Simulation summary

fluorinated monoclinic HfO2(-111), with 18.3 F per nm², surface Hf atom (bonded to 4 F and 4 O; 2.2 Å below the adsorbate-free surface's top heavy atom) beside intact adsorbed dicobalt hexacarbonyl tert-butylacetylene, coverage 0.76 per nm² by r2SCAN on r2SCAN+rVV10 geometries (remark: the surface is metastable, as it has a lower form; a bond of the surface opens; less sure, as electrons probably drifted into a level that the hole pulls down) => q_Bader(Hf) with the core hole (hole charge included) 2.87 e